| compound | symmetry | method | near-Fermi-level density of states (DOS, window half-width ≈ 0.2 eV) [states/eV per atom] |
|---|---|---|---|
| Sc6As2S | C2/m | HSE | 0.666 |